dried amorphous SiO2, with strained, exposed Si and 1.4 free OH per nm², C atom (in CH3O3S; bonded to 3 H and S) of reacted MeSO3H (split into CH3O3S (on Si) and H (on O)), coverage 0.69 per nm² | PBEsol ΔSCF on r2SCAN+rVV10 geometries (remark: not checked against measurements; one small patch, and a learned potential made the glass; the surface is metastable, as it has a lower form; other products may be lower) | C 1s core-level shift relative to C bonded to 3 H and S in gas-phase MeSO3H 0.04 eV